Computed values

Ca3Si2O6(OH)2·2H2O in Cc was studied in r2SCAN shifted to the HSE06 gap, where its direct absorption onset at α = 1 μm⁻¹ equals 7.29 eV, its calculated absorption threshold measured from the band-gap energy equals 0.73 eV, its direct absorption onset at α = 10 μm⁻¹ equals 8.03 eV, its α_direct at λ = 589 nm equals 0.00 per μm and its ideal solar conversion efficiency of a 0.5 micron thick PV cell without phonon-assisted absorption equals 0.0 %.

Br6Li3Y in C2/c was studied in r2SCAN+rVV10 shifted to the HSE06 gap, where its direct absorption onset at α = 1 μm⁻¹ equals 5.53 eV, its calculated absorption threshold measured from the band-gap energy equals 0.24 eV, its direct absorption onset at α = 10 μm⁻¹ equals 5.74 eV, its α_direct at λ = 589 nm equals 0.00 per μm and its ideal solar conversion efficiency of a 0.5 micron thick PV cell without phonon-assisted absorption equals 0.0 %.